Computed values

Crystal; Space group; System; Functional; Remark; PL band maximum ħω_max for radiative capture of a VBM hole in charge state 0 [eV]
Mg3CdTe4; P-43m; yttrium at the cadmium position (Y_Cd), ordered alloy; r²SCAN+rVV10 with HSE06 band edges + a polaron self-interaction correction; "such peaks were too low in GaN; this method missed its lab check on levels"; 2.39